First-principles data

ordered SnS₀.₂₅Se₀.₇₅ [Pmm2], lattice fixed to that of Zn₄SSe₃ by r2SCAN -> density of states N(E) averaged over approximately EF ± 0.2 eV 0.371 states/eV per atom
Cd₅ZnSSe₅ [Pm] by PBE -> volume per atom 28.0 Å³ per atom
PbTi₃O₄H₆ [Fm-3m], under 12 GPa by PBE -> theoretical Eg 0.42 eV
calcite-type TiBO₃ by PBE -> net magnetization 0.20 μB/atom
CuPt-ordered In2PAs [R3m], +1% biaxial strain in the (0001) plane by GFN1-xTB (tight binding) -> strain energy 1.663 meV/atom, direction-averaged in-plane stress σip (positive for tension) 0.969 GPa
RuNiGe₂ [Pmc2₁], -1.2% (001) biaxial strain by r2SCAN -> longest center-to-vertex distance in the Ni coordination polyhedron 2.470 Å, out-of-plane strain normal to (001) 1.008 %
ZrTi7N8 [C2/m], +1% biaxial strain in the (001) plane, other dimensions held by GFN1-xTB (tight binding) -> strain energy 3.885 meV/atom, direction-averaged in-plane stress σip (positive for tension) 5.081 GPa
LaHfNO2 [Pmma] by PBEsol -> electron effective mass m* 0.51 m0
VMoS4 [P-6m2] by PBE+D3(BJ) -> formation energy per atom -1.01 eV atom⁻¹
Si2As2O [Cmc21] by PBE (remark: doubtful: it includes the strain energy of another functional's geometry) -> formation energy per atom -0.67 eV atom⁻¹
AuAg₃ [Cmmm], uniaxially strained by +1.5% along [001] by LDA -> theoretical Eg 0.00 eV
Ni2GeO4 [Fd-3m], +1.5% biaxial strain in the (001) plane, other dimensions held by r2SCAN -> electron effective mass m* 0.34 m0
ordered Hf₀.₇₅Ti₀.₂₅N [P2₁/m] by PBEsol -> theoretical Eg 0.00 eV
Ga7AlP8 [P3m1], -3% biaxial strain in the (0001) plane by PBEsol -> out-of-plane strain normal to (0001) 1.285 %
InTe, 2D sheet by r2SCAN -> ionization potential 5.65 eV
Li₂TaNbSe₆ [R3] by PBEsol -> D_calc 5.907 g/cm^3, average nearest-neighbor distance 2.484 Å, unit-cell parameter a 6.537 Å, cell parameter along the c axis 34.71 Å, average nearest-neighbor distance at the 4-coordinate Se site 2.621 Å